Computed values

According to DFT-HSE06, P-site Ge (site 4 of 4) in Ga₆P₄AsSb (P3m1) (substitution level 1/16) has a calculated HOMO-LUMO energy gap ΔE_HL of 0.000 eV.
According to AM05, Cu2GeS3 (Fdd2) has a calculated HOMO-LUMO energy gap ΔE_HL of 0.065 eV.
At the DFT-HSE06 level, Zn-site Mg in BaZnPb (P6₃/mmc) (substitution level 1/8) shows a calculated HOMO-LUMO energy gap ΔE_HL of 0.000 eV.
According to DFT-PBEsol, As-site Ge in Zn₃AsCl₃ (Pm) (substitution level 1/4) has a calculated HOMO-LUMO energy gap ΔE_HL of 0.000 eV.
At the DFT-HSE06 level, Sc substituting for Ca (next to 4 As and 6 Pt) in CaPtAs (Pmc21) (1 in 8) shows a calculated HOMO-LUMO energy gap ΔE_HL of 0.000 eV.
According to DFT-HSE06, Al-site Ge (site 3 of 4) in InGaAl₄Sb₆ (P1) (substitution level 1/8) has a calculated HOMO-LUMO energy gap ΔE_HL of 0.000 eV.
According to DD-r2SCANH, Bi-site Ge (site 1 of 2) in BiAs₂S₄ (P1) (substitution level 1/4) has a calculated HOMO-LUMO energy gap ΔE_HL of 0.896 eV, a total magnetic moment per cell of 1 μ_B and a max. atomic spin moment m_s of 0.177 μ_B.
At the LDA (VWN) level, S-site Cl (site 3 of 4) in WSnS₄ (P3̄m1) (substitution level 1/24) shows a calculated HOMO-LUMO energy gap ΔE_HL of 0.000 eV.